DFT results

Within HSE06, Si-site B adjacent to Hf-site Y in zircon-type hafnium orthosilicate (most stable geometry for each charge state) (remark: the supercell may bias an open shell's anisotropy; a charge isn't stable at this strain; not checked against measurements) is found to have a CTL (0/-1) referenced to the valence band edge, cell volume changed hydrostatically by +1.5% of 1.618 eV, a defect level E(0/-1) − Ev, (001) biaxial strain of +2% of 1.638 eV and a CTL (0/-1) from the valence band edge at +1% strain, [100] uniaxial loading, most favourable orientation of 1.606 eV.